GaN, pair made of a substitutional Fe impurity at the Ga site and a substitutional S impurity at the N site, charge +1, spin 5/2, about C3v symmetry, nucleus: Ga with 4 N at 1.94 to 1.98 Å, 4.77 Å from the atom with the most spin | HSE06 | ⁶⁹Ga quadrupole coupling constant 8.63 MHz | quadrupolar asymmetry parameter η_Q 0.00 | spin density integrated over the atom's Voronoi cell 0.004 electrons | local s-channel spin population (PAW-sphere projection) 0.001 electrons | integrated p spin density inside the atomic PAW sphere 0.004 electrons | d-projected spin magnetization within the atom's PAW sphere 0.001 electrons